Q: What does DFT-HSE06 give for a (100) slab of Pb2 S1 Se2 Sn1 [Imm2] (6.3 Å film)?
A: The computed bandgap is 0.62 eV.

Task: estimate the MS-PBEl result for InAl3P2As2 [Amm2].
Answer: computed bandgap 1.25 eV

Q: What does DFT-PBEsol give for the (10-10) surface of NaN3 [R-3m] (8.4 Å film)?
A: The computed bandgap is 1.90 eV.

Q: What does DD-RSH-CAM give for MoWO6 [P-1]?
A: The computed bandgap is 3.42 eV.